First-principles data

When a neutral Al vacancy (5-fold site) in La2Zn4Al3Si in P-4m2 (40-atom cell) is calculated with r²SCAN+D3(BJ), the DOS within ~0.4 eV of E$_F$ is 0.300 states/eV per atom.
We ran HSE06 hybrid DFT on a neutral Ga vacancy (site 1 of 3) in Sr2Au3Ga4Bi in P-4m2 (30-atom cell) and found that its DOS within ~0.4 eV of E$_F$ is 0.377 states/eV per atom.